DFT results

| Crystal | System | Method | Remark | Base-10 logarithm of the rate constant in s⁻¹ at 200 °C | Base-10 logarithm of the rate constant in s⁻¹ at 300 °C | Base-10 logarithm of the rate constant in s⁻¹ at 400 °C |
|---|---|---|---|---|---|---|
| outward N diffusion at stepped Ru(10-15) | 1.0 N atoms/nm², from the lowest-energy site at a depth of 2.15–4.3 Å to the lowest-energy site within 2.15 Å below the surface | r2SCAN+rVV10 + harmonic transition-state theory on rescaled rev-vdW-DF2 geometries and vibrations | the same calculation in rev-vdW-DF2 missed its lab check | 0.9 | 3.0 | 4.4 |